Formula  Symmetry  Theory  Surface energy [J/m²]
Ge2 Rh3 (011̄2) surface  P3̄m1  r2SCAN  1.64